compound  space group  case  theory  remark  result
α-aluminum oxide  -  silicon–oxygen complex (Si_Al–O_i), defect charge of +1  r2SCAN meta-GGA  such values missed their lab check, which had only other elements  initial-state Al 2p binding-energy shift from the perfect crystal (one atom 2.8 Å from the defect's centre) 0.46 eV; initial-state Al 2p binding-energy shift from the perfect crystal (one atom 2.9 Å from the defect's centre) 0.70 eV; initial-state Al 2p binding-energy shift from the perfect crystal (one atom 3.2 Å from the defect's centre, the 3rd highest in value of 3 sorts there) 0.41 eV; initial-state Al 2p binding-energy shift from the perfect crystal (one atom 3.2 Å from the defect's centre, the 2nd highest in value of 3 sorts there) 0.57 eV; initial-state Al 2p binding-energy shift from the perfect crystal (one atom 3.2 Å from the defect's centre, the highest in value of 3 sorts there) 0.67 eV; initial-state Al 2p binding-energy shift from the perfect crystal (one atom 3.3 Å from the defect's centre) 0.39 eV
IGZO  #10  nitrogen–nitrogen complex (N_O–N_O), Ga and Zn ordered in rows, charge +1, Ci but nearly C2h symmetry, local vibrational mode: the 3rd highest of 3 found about its light atoms  r2SCAN meta-GGA  its lab check passed, but had no case like this; the defect has a further local mode, which wasn't calculated  isotope shift of the harmonic wavenumber (¹⁵N in place of ¹⁴N at both of the defect's N) -19.5 cm-1
MeNH2 adsorbed on Ir(111), with a quarter layer of O in fcc hollows (2×2)  -  adsorbed without dissociation, 0.98/nm²  vdW-DF2  -  shortest bond from adsorbate N to surface Ir 2.26 Å
reaction chain-C6* → CCCCC* + C* on Si-terminated tetragonal MoSi2(112)  -  chain-C6: a chain of bare carbon atoms  harmonic transition-state theory on rev-vdW-DF2  this method missed its lab check on barriers; the surface itself rearranges; only an estimate, as no saddle converged  log10 of the forward rate constant in s⁻¹ (200 °C) -6.2; log10 of the forward rate constant in s⁻¹ (300 °C) -2.7; log10 of the forward rate constant in s⁻¹ (400 °C) -0.2; log10 of the backward rate constant in s⁻¹ (300 °C, per site at unit coverages) 4.2
bare monoclinic HfO2(-111)  -  N atom (in C9H24HfN3; bonded to 2 C and Hf, and to Hf of the surface; one of 2 alike) of the adsorbed product of the step Hf(NEtMe)4 → Hf(NEtMe)3* + NEtMe*, coverage 0.76 per nm²  r²SCAN ΔSCF on r²SCAN+rVV10 geometries  not checked against measurements; the product may have lower forms  core-level N 1s binding-energy shift (relative to N bonded to 2 C and Hf in gaseous Hf(NEtMe)4) 0.52 eV; initial-state part of the N 1s shift (relative to N bonded to 2 C and Hf in gaseous Hf(NEtMe)4) 1.46 eV; final-state (screening) part of the N 1s shift (relative to N bonded to 2 C and Hf in gaseous Hf(NEtMe)4) -0.94 eV
Al2Y  #227  aluminum-on-yttrium antisite (Al_Y)  RPBE + defect scattering theory  not checked against measurements  residual resistivity in the dilute limit 29.8 μΩ cm per at.%
4H-silicon carbide  -  copper in an interstitial position (Cu_i), polytype 4H, defect charge +1, defect conc. 1E20/cm3, excl. free-carrier scattering  r²SCAN + T-matrix and Boltzmann transport  this method missed its lab check on dopants that give free carriers; the defect's scattering is probably a little low  mean phonon-defect scattering rate (2 THz) 0.63 ns⁻¹; mean phonon-defect scattering rate (3 THz) 6.0 ns⁻¹; mean phonon-defect scattering rate (4 THz) 78 ns⁻¹; mean phonon-defect scattering rate (6 THz) 120 ns⁻¹; mean phonon-defect scattering rate (8 THz) 56 ns⁻¹; mean phonon-defect scattering rate (12 THz) 76 ns⁻¹
α-quartz SiO2  P3221  vacancy of O next to a vacancy of O, charge -1, spin 1/2, about C2 symmetry, nucleus: O with 2 Si at 1.59 to 1.66 Å, 3.27 Å from the atom with the most spin, mean of 2 alike  HSE06 hybrid DFT  -  isotropic ¹⁷O hyperfine coupling a -15.9 MHz; axial ¹⁷O hyperfine coupling b (A∥ = a + 2b) -1.13 MHz; quadrupole coupling eQVzz/h of ¹⁷O -5.54 MHz; field-gradient asymmetry η 0.12; net spin on the atom (in its Voronoi cell) 0.009 electrons; net s spin on the atom (in its PAW sphere) 0.002 electrons
Si(100)-(2×1), with one OH and one H on each dimer, and every OH on the same side of the row  -  C atom (in a molecule with no bond to the surface; bonded to 3 H and O) of intact adsorbed MeOH, coverage 0.85 per nm²  PBEsol ΔSCF on r²SCAN+rVV10 geometries  -  core-level C 1s binding energy (from the vacuum level of the adsorbate-free surface, calibrated to one measured line) 290.78 eV
Ti-substituted Hf0.5Zr0.5O2 with the tetragonal P42/nmc structure and an Ti cation fraction of 18.8%  -  zero stress, one Hf13Zr13Ti6O64 special quasirandom structure (SQS)  r²SCAN+rVV10  this method missed its lab check; the tetragonal cell is distorted, and is tetragonal only on average  energy relative to the polar Pca21 phase 11.8 meV per formula unit
amorphous In-Ga-Zn oxide (In:Ga:Zn = 2:1:2)  -  O atom (bonded to 4 In at 2.20 to 2.36 Å), defect-free, quenched sample 3  LAK on r²SCAN geometries  such values missed their lab check; a learned potential made the glass  quadrupole coupling C_Q of ¹⁷O -2.28 MHz
the gas-phase dissociative ionization e⁻ + BEt2 → BEt⁺ (rearranged) + C2H5 + 2 e⁻  -  -  PBE0-D3(BJ)//ωB97X-D3(BJ)  not checked against measurements  thermochemical threshold energy at 0 K 11.46 eV
gas-phase dissociative ionization e⁻ + InMe2(iBu) → InMe(iBu) + CH3⁺ + 2 e⁻  -  -  ωB97M-V//ωB97X-D3(BJ)  not checked against measurements  thermochemical threshold energy at 0 K 12.49 eV
clean GaN(10-10) surface  -  reaction AlCl3(g) → AlCl2* + Cl* (dissociative adsorption; AlCl2 goes to the Ga atom and Cl to the N atom) at two bonded surface atoms (bare Ga and bare N), A = 1.32 nm² per surface cell  RPBE//r²SCAN+rVV10  r2SCAN+rVV10 missed its lab check on barriers  activation barrier (from the adsorbed state) 3.68 eV; transition-state energy (relative to the separated reactants) 1.68 eV; reverse barrier 0.00 eV
gas-phase reaction e + TaF4(NCO) → TaF3(NCO) + F⁺ + 2e  -  -  ωB97M-V//ωB97X-D3(BJ)  not checked against measurements  thermochemical threshold energy at 0 K 23.34 eV
bare Ru(0001) substrate  -  ordered monolayer of the phosphonic acid C8H19O3P (R-PO(OH)2 → RPO3* + H2, R = octyl), 4.54 molecules/nm², 2 per cell  BEEF-vdW on rev-vdW-DF2 geometries  this kind of calculation missed its lab check; such changes were mostly too negative  change in work function on coating -0.96 eV